Simulation summary

1. C5H5ON3 (space group P-1): r²SCAN+rVV10 occupation n_2p per N atom 3.6, occupied N 2p band centre relative to the VBM -4.38 eV
2. Y3Rh4Sn (space group R-3m): r2SCAN occupation n_4d per Y atom 2.0, occupied Y 4d band center relative to the Fermi level -2.78 eV, occupation n_4d per Rh atom 8.4, occupied Rh 4d band center relative to the Fermi level -2.59 eV, occupation n_5s per Sn atom 1.3, occupied Sn 5s band center relative to the Fermi level -8.39 eV
3. Ba3BAsS7 (space group Pnma): r²SCAN+rVV10 occupation n_5p per Ba atom 6.0, occupied Ba 5p band centre relative to the VBM -12.11 eV, occupation n_2p per B atom 2.3, occupation n_4s per As atom 1.4, occupied As 4s band centre relative to the VBM -13.26 eV, occupation n_4p per As atom 2.8
4. RbPTeO5 (space group P-1): r2SCAN occupation n_5p per Te atom 1.9, occupied Te 5p band centre relative to the VBM -4.57 eV, occupation n_2p per O atom 5.0, occupied O 2p band centre relative to the VBM -2.72 eV
5. NaFeGe2O6 (space group C2/c): r²SCAN+U occupation n_2p per O atom 5.1, occupied O 2p band centre relative to the VBM -2.43 eV
6. Ba2CaAs2 (space group P21/c): r²SCAN+rVV10 occupation n_5p per Ba atom 6.0, occupied Ba 5p band centre relative to the VBM -13.07 eV, occupation n_4s per As atom 1.8, occupied As 4s band centre relative to the VBM -8.80 eV, occupation n_4p per As atom 5.0, occupied As 4p band centre relative to the VBM -0.77 eV
7. Cu2TiIn (space group P63/mmc): r2SCAN occupation n_5p per In atom 2.8, occupied In 5p band center relative to the Fermi level -3.20 eV
8. TaNb6Sb (space group Pm-3): r2SCAN occupation n_5p per Sb atom 3.4, occupied Sb 5p band center relative to the Fermi level -4.31 eV
9. Cs2KYCl6 (space group P21/c): r²SCAN+rVV10 occupation n_5p per Cs atom 6.0, occupied Cs 5p band centre relative to the VBM -5.70 eV, occupation n_3p per K atom 6.0, occupied K 3p band centre relative to the VBM -10.70 eV, occupation n_4d per Y atom 1.6, occupation n_3p per Cl atom 5.6
10. CuAlBr3Cl (space group P1): r²SCAN+rVV10 occupation n_3d per Cu atom 9.9, occupied Cu 3d band centre relative to the VBM -0.43 eV, occupation n_3p per Al atom 1.5, occupation n_4p per Br atom 5.4, occupied Br 4p band centre relative to the VBM -3.37 eV, occupation n_3p per Cl atom 5.5
11. MoF6 (space group Pnma): r²SCAN+rVV10 occupation n_4d per Mo atom 2.9, occupied Mo 4d band centre relative to the VBM -3.57 eV, occupation n_2p per F atom 5.4, occupied F 2p band centre relative to the VBM -1.38 eV
12. Ti3ZnC (space group Pm-3m): r2SCAN occupation n_3d per Ti atom 2.9, occupied Ti 3d band center relative to the Fermi level -1.99 eV, occupation n_3d per Zn atom 9.9, occupied Zn 3d band center relative to the Fermi level -6.91 eV, occupation n_2p per C atom 3.5, occupied C 2p band center relative to the Fermi level -3.76 eV
13. Ag3TcBr6Cl2 (space group C2/m): r²SCAN+rVV10 occupation n_4d per Ag atom 9.8, occupied Ag 4d band center relative to the Fermi level -2.76 eV, occupation n_4d per Tc atom 5.3, occupied Tc 4d band center relative to the Fermi level -3.23 eV, occupation n_4p per Br atom 5.3, occupied Br 4p band center relative to the Fermi level -2.64 eV
14. La5Cu4P4O4Cl2 (space group I4/mmm): r2SCAN occupation n_5d per La atom 1.5, occupied La 5d band center relative to the Fermi level -3.71 eV, occupation n_4f per La atom 0.2, occupied La 4f band center relative to the Fermi level -2.80 eV, occupation n_3d per Cu atom 9.7, occupied Cu 3d band center relative to the Fermi level -3.21 eV
15. Na2Ag2US4 (space group C2/m): r2SCAN occupation n_4d per Ag atom 9.8, occupied Ag 4d band centre relative to the VBM -4.52 eV, occupation n_6d per U atom 2.4, occupation n_5f per U atom 2.9, occupied U 5f band centre relative to the VBM -1.00 eV, occupation n_3p per S atom 4.8
16. MgV2O2(BO3) (space group Pbam): r²SCAN+U occupation n_3d per V atom 3.3, occupied V 3d band centre relative to the VBM -2.22 eV, occupation n_2p per B atom 1.0, occupied B 2p band centre relative to the VBM -7.58 eV, occupation n_2p per O atom 5.1, occupied O 2p band centre relative to the VBM -5.62 eV